Calculated properties

monoclinic ZrO2 (P21/c), Ta on Zr's site next to interstitial O, charge 0, spin 1/2, about C1 symmetry, nucleus: Zr with 8 O at 2.05 to 2.39 Å, 2.19 Å from the atom with the most spin by PBEsol on HSE06 geometries (remark: this charge is never the stable one; the isotropic part is numerically unsure by about 3 MHz; the isotropic part lacks core polarization) => isotropic ⁹¹Zr hyperfine coupling a 9.79 MHz